First-principles data

We ran HSE06 on SmScSeS2 (Pna2_1, orthorhombic) (remark: 4f levels left out) and found that its calculated bandgap is 2.6 eV.

When Ca2TaO4F (Pnma) is calculated with HSE06, the calculated bandgap is 5.7 eV.

We ran HSE06+D3 on cubic cadmium selenide (F-43m, cubic) and found that its calculated bandgap is 1.6 eV. In the lab, CdSe (F-43m) shows a band gap of 1.7 eV (sphalerite, 300 K, direct).

We ran HSE06 on Nd3SbTe3 (P213) (remark: 4f levels left out) and found that its calculated bandgap is 1.0 eV.